DFT results

rev-vdW-DF2 gives the reaction RuO2* → RuO* + O* on Ru(10-11) a Ru–O distance in the transition state, breaking bond of 2.32 Å, an imaginary frequency of the transition state (magnitude, rigid slab) of 187 1/cm, a Bader charge on the adsorbate in the transition state (net) of -0.75 e and a zero-point energy correction to the forward activation energy of -0.02 eV.